Computed values

Q: What does r2SCAN+rVV10 give for NaAg3ZrTe4 in P-43m?
A: The ratio of bulk modulus to shear modulus is 5.91, the P-wave velocity VP is 2.67 km/s, the shear sound velocity is 0.99 km/s, the mean acoustic wave velocity is 1.13 km/s, the Debye temp. is 106 K and the glass limit of κ_lat is 0.26 W/m-K.

Q: What does r2SCAN+rVV10 give for monoclinic NaCuZn2Cl6 in #15?
A: The enthalpy of formation is -1.38 eV/atom.

Q: What does r²SCAN give for orthorhombic MgNi2Ir in #65?
A: The electronic density of states at the Fermi level N(EF) is 0.85 per eV per atom.

Task: estimate the r2SCAN+rVV10 result for triclinic Rb6InP3 in #1.
Answer: mh* (8° from b) 8.5 m_e, mh at 9° to the (100) plane normal 12 m_e and m* of holes at 6° from the normal to (001) 19 m_e

Task: estimate the r²SCAN result for monoclinic Sr3Au2Ge4 in #12.
Answer: elastic modulus c44 35.7 GPa, elastic modulus c55 42.2 GPa, elastic modulus c66 33.5 GPa, elastic modulus c15 -11.2 GPa, elastic modulus c25 -16.1 GPa and elastic modulus c35 -16.9 GPa

Task: estimate the r2SCAN+rVV10 result for triclinic C16H22La2O14P4 in #2.
Answer: La 5d orbital occupancy per atom 1.1, mean energy of the filled lanthanum 5d states measured from the valence band edge -3.91 eV, La 4f orbital occupancy per atom 0.2, mean energy of the filled lanthanum 4f states measured from the valence band edge -2.88 eV, H 1s orbital occupancy per atom 0.6 and mean energy of the filled hydrogen 1s states measured from the valence band edge -5.75 eV

Q: What does r²SCAN give for tetragonal Ba2Pt4CuAs3 in #115?
A: The worst-axis resistivity scaling figure of merit ρ0 × λ is 28.7 ×10⁻¹⁶ Ω m².

Q: What does r²SCAN give for hexagonal Y3NiIn2Ga3 in #189?
A: The ħω_p (intraband, unscreened) is 2.91 eV, the minimum Drude plasma frequency over polarization directions is 2.16 eV, the lowest volume plasmon energy Ep is 13.39 eV, the fraction of incident sunlight absorbed by an opaque specimen is 44 %, the visible light transmittance of a 10 nm film is 21 % and the width of the energy range where the principal components of Re ε differ in sign is 0.00 eV.

Task: estimate the r²SCAN result for rhombohedral La9AlGe3S21 in #146.
Answer: elastic modulus c15 0.0 GPa

Task: estimate the r2SCAN+U result for tetragonal Sr2CoFeO6 in #139.
Answer: elastic modulus c11 269 GPa, elastic modulus c12 77.7 GPa, elastic modulus c13 83.4 GPa, elastic modulus c33 255 GPa, elastic modulus c44 91.8 GPa and elastic modulus c66 80.2 GPa

Q: What does r²SCAN give for tetragonal Mg2RhAl in #99?
A: The atomic volume is 17.1 Å3/atom.

Q: What does r2SCAN+U give for rhombohedral Fe3V2Sb(PO4)6 in #146?
A: The zz component of the Sb electric-field-gradient tensor in its principal axis system is -0.039 ×10²¹ V/m², the asymmetry parameter η of the Sb EFG tensor is 0.00, the absolute value of the nuclear quadrupole coupling constant of antimony is 0.510 MHz and the highest NQR transition frequency for Sb is 0.153 MHz.

Task: estimate the r²SCAN result for orthorhombic TiAu6Al2 in #69.
Answer: partial DOS of Ti 3d states at EF per eV and Ti atom 0.84, partial DOS of Au 5d states at EF per eV and Au atom 0.048 and partial DOS of Al 3p states at EF per eV and Al atom 0.17

Task: estimate the r²SCAN result for CaSn2Ge in P4/mmm.
Answer: Im ε_inter at ħω = 0.5 eV 180, Im ε_inter at ħω = 0.75 eV 123, Im ε_inter at ħω = 1 eV 87, Im ε_inter at ħω = 1.25 eV 51, Im ε_inter at ħω = 1.5 eV 35 and Im ε_inter at ħω = 2 eV 21

Task: estimate the r²SCAN result for NbFe4Ga in F-43m.
Answer: ωp 2.71 eV, rms Fermi velocity ⟨v_F²⟩^(1/2) 3.00 ×10⁵ m/s, electrical resistivity times electron MFP 21.8 ×10⁻¹⁶ Ω m² and current spin polarization 21 %

Task: estimate the r2SCAN+rVV10 result for Cu3TeS in P21/m.
Answer: Im ε_inter at ħω = 3 eV 6.6 and Im ε_inter at ħω = 5 eV 7.7